{"compound": "the gas-phase dissociative ionization e⁻ + TiH3(SH) → TiH2(SH)⁺ (rearranged) + H + 2 e⁻", "method": "CCSD(T)//ωB97X-D3(BJ)", "remark": "not checked against measurements", "thermodynamic threshold (T = 0 K) [eV]": 9.72}